First-principles data

Formula  Symmetry  Case  Functional  Remark  Computed bandgap energy [eV]  experimental value
C₆HfTa₂V₃  P4mm, No. 99  -  DFT-HSE06  -  0.00  -
In2Ga2AsSb3  Pmm2  -1% biaxial strain in the (100) plane  r2SCANh  -  0.42  -
As₇P₅Ru₃  P1, No. 1  uniaxial [010] strain of +3%  r2SCAN+D3(BJ)  -  0.86  -
Ba₂S₆TiZr  Fm3̄m, No. 225  -  DFT-r2SCAN  -  0.26  -
InAl2B2N5  Imm2  +3% uniaxial strain along [001], other dimensions held  DFT-HSE06  -  3.20  -
Cs₃Li₂P₂Rb  Pm, No. 6  -  TASK  -  2.65  -
GeN₈Si₅  F4̄3m, No. 216  +1.6% strain along [111], no Poisson relaxation  GAM  -  3.44  -
Ba₂OTe  P4/nmm, No. 129  -  CAM-B3LYP  -  5.40  optical gap 3.0 eV (approximate value)
FeNbO₆PbSr  F4̄3m, No. 216  -  DFT-HSE06  not the ground state  2.79  -
BeCa₃N₂O  P4/mmm, No. 123  in the Sr₃BeN₂O lattice  DFT-HSE06  -  1.69  -
PdTa₃Zn₂  P4/mmm, No. 123  -  SCAN  -  0.00  -
K2HOCl  P21/m  +2% uniaxial strain along [001]  sX-LDA  -  5.00  -